First-principles data

crystal	symmetry	theory	result
Fe14IrGa	#65	r²SCAN	shortest Fe–Fe distance 2.45 Å; NN Fe–Ga separation 2.51 Å; NN Fe–Ir separation 2.51 Å
BaRuSi	#129	r²SCAN	NN Ru–Si separation 2.37 Å; NN Ba–Ru separation 3.41 Å
Nb2VRh5	#55	r²SCAN	NN V–Rh separation 2.63 Å; NN Nb–Rh separation 2.70 Å
Yb5Si3C	P63/mcm	r²SCAN	NN Yb–C separation 2.44 Å; NN Yb–Si separation 2.98 Å
AmCmV2O8	#119	r²SCAN	NN V–O separation 1.71 Å; NN Am–O separation 2.39 Å; closest curium–oxygen separation 2.39 Å
Ti5NbN6	#12	r²SCAN	NN Ti–N separation 2.08 Å; NN Nb–N separation 2.18 Å
Ba2Ag3SnBi4	#115	r2SCAN+rVV10	NN Ag–Bi separation 2.82 Å; NN Sn–Bi separation 3.00 Å; NN Ba–Bi separation 3.79 Å
K2Bi8S13	#12	r2SCAN+rVV10	NN Bi–S separation 2.59 Å; NN K–S separation 3.19 Å
Ba2Ni5Sn4	#12	r²SCAN	shortest Ni–Ni distance 2.44 Å; NN Ni–Sn separation 2.48 Å; NN Ba–Ni separation 3.37 Å
RbTl2PaF8	I-4m2	r²SCAN	NN Pa–F separation 2.22 Å; NN Rb–F separation 2.83 Å; NN Tl–F separation 2.83 Å
VMoPt4	Pmmm	r²SCAN	shortest Pt–Pt distance 2.68 Å; NN V–Pt separation 2.74 Å; shortest Mo–Mo distance 2.75 Å
Ba2PuTaO6	#12	r2SCAN+U	NN Ta–O separation 2.00 Å; NN Pu–O separation 2.32 Å; NN Ba–O separation 2.72 Å
ZrS2Br2	#2	r2SCAN+rVV10	shortest S–S distance 2.06 Å; NN Zr–S separation 2.60 Å; NN Zr–Br separation 2.71 Å
Nb6Cr5Al	#71	r²SCAN	NN Nb–Cr separation 2.65 Å; NN Nb–Al separation 2.74 Å
CoGa2Se4	P-3m1	r2SCAN+rVV10	NN Ga–Se separation 2.36 Å; NN Co–Se separation 2.47 Å
BaAuZn	#12	r²SCAN	NN Au–Zn separation 2.63 Å; NN Ba–Au separation 3.34 Å
K3CeSn2Se6	C2/m	r2SCAN+rVV10	NN Ce–Se separation 2.87 Å; NN Sn–Se separation 2.92 Å; NN K–Se separation 3.28 Å
FeV3Sb2(PO4)6	#1	r2SCAN+U	NN P–O separation 1.50 Å; NN Fe–O separation 1.88 Å; NN V–O separation 1.89 Å; NN Sb–O separation 2.07 Å
Rb2CuHCl6	#139	r2SCAN+rVV10	NN H–Cl separation 1.56 Å; NN Cu–Cl separation 2.17 Å; NN Rb–Cl separation 3.46 Å
Ba5Al9	#166	r²SCAN	shortest Al–Al distance 2.70 Å; NN Ba–Al separation 3.47 Å
C8H14CuN4O8	#14	r2SCAN+rVV10	NN Cu–N separation 1.96 Å
CaHf4(PO4)6	#148	r²SCAN	NN P–O separation 1.52 Å; NN Hf–O separation 2.01 Å; NN Ca–O separation 2.45 Å
Ta4NbRu	#65	r²SCAN	NN Ta–Nb separation 2.77 Å; NN Ta–Ru separation 2.77 Å
Hf4Zn2In5	#10	r²SCAN	shortest Zn–Zn distance 2.57 Å; NN Zn–In separation 2.81 Å; NN Hf–Zn separation 2.84 Å; shortest In–In distance 2.95 Å